Q: What does r2SCAN+rVV10 give for AgTe2S (No. 8)?
A: The theoretical electronic band gap is 0.00 eV.

Task: estimate the DFT-r2SCAN result for Fe5Si (No. 65).
Answer: magnetization M 2.09 μB per atom